DFT-r2SCAN gives CoAl2 in Fd-3m a bulk modulus B of 144 GPa.